First-principles data

Calculations on the Zr–C complex (ZrHf–CO) in baddeleyite-type HfO2 (charge +3, spin 1/2, on the O site with 3 Hf at a mean 2.08 Å, about C1 symmetry, nucleus: Hf with 6 O at 2.03 to 2.28 Å and 1 C at 2.45 Å, 2.45 Å from the atom with the most spin) with DFT-HSE06 (remark: the isotropic part lacks core polarization) yield a principal component of A(¹⁷⁷Hf) with the smallest absolute value of 53.3 MHz, a principal component of A(¹⁷⁷Hf) with the second-largest magnitude of 53.6 MHz and a principal component of A(¹⁷⁷Hf) with the largest absolute value of 73.9 MHz.